SOGGA gives RbBrF2 in R-3m, #166 an orientationally averaged effective hole mass (harmonic average) of 2.719 mₑ, a C11 of 21.05 GPa, a C12 of 11.76 GPa, a C13 of 13.18 GPa and a C33 of 23.00 GPa.
DD-RSH-CAM predicts that C16H22Br6F2As2Sn in P-1, #2 has a calculated E_gap of 3.78 eV.